We ran r2SCAN on an unsupported 1-nm-thick nanosheet with (0001) faces, made of Cu2Al3 in P-3m1, no. 164 (10 atomic layers, Al termination top and bottom, bulk-truncated d_12(Al–Cu) = 0.95 Å) and found that its relaxed interlayer spacing (layers 1 and 2 from the top) is 0.871 Å, its relaxed interlayer spacing (layers 2 and 3 from the top) is 0.735 Å and its relaxed interlayer spacing (layers 3 and 4 from the top) is 0.942 Å.